Computed values

## borophosphosilicate glass (Si28B6P4O75, B:P:Si = 3:2:14), reaction P=O + H2O → P(OH)-OH of one molecule with one P=O bond, at one 1.45 Å bond picked as typical, with the attacked P bonded to O at 1.45, O at 1.56, O at 1.57 and O at 1.61 Å, and the double bond's O to 1 P, with the molecule beside it, before it reacts
r²SCAN+rVV10 results
remark: the glass is a bond-switching model
distance from the attacked P to the double bond's O: 1.45 Å
distance between the attacked P and the O of the molecule: 3.65 Å
O–H distance (O from the molecule, H the transferred atom): 0.98 Å
distance from the double bond's O to the transferred H: 1.76 Å